Simulation summary

r2SCAN+rVV10 gives a free-standing (011) slab of monoclinic (P21/c) HfO2 with 8 cation layers (with 5 H2O taken up on each face per 37 Å² cell) (remark: not checked against measurements; some molecules are loosely bound and turn easily; sensitive to the arrangement of H) a vacuum-level difference ΔE_vac between the two sides (absolute value) of 0.02 eV and a Δ(E_vac − E_VBM) relative to the bare film (bulk VBM, mean of the two faces) of -0.90 eV.

LDA on r2SCAN+rVV10 geometries gives a free-standing (001) slab of monoclinic (P21/c) ZrO2 with 4 cation layers (with 2 H2O taken up on each face per 27 Å² cell) (remark: not checked against measurements; sensitive to the arrangement of H) a vacuum-level difference ΔE_vac between the two sides (absolute value) of 0.00 eV.

LDA on r2SCAN+rVV10 geometries predicts that a Pbcn Hf0.5Zr0.5O2 (111) slab in vacuum (5 cation layers) (indexed on a 4.9 × 5.7 × 5.2 Å cell, Hf and Zr in alternate planes, with 4 H2O taken up on each face per 48 Å² cell) (remark: not checked against measurements; some molecules are loosely bound and turn easily; sensitive to the arrangement of H) has a vacuum-level difference ΔE_vac between the two sides (absolute value) of 0.74 eV.

r2SCAN on r2SCAN+rVV10 geometries gives a freestanding (01-12)-oriented α-Al2O3 (corundum structure, R-3c) film 8 cation layers thick (indexed on a 4.8 × 4.8 × 13.0 Å cell, with 1 HF taken up on each face per 24 Å² cell) (remark: not checked against measurements; sensitive to the arrangement of H) a vacuum-level difference ΔE_vac between the two sides (absolute value) of 0.00 eV.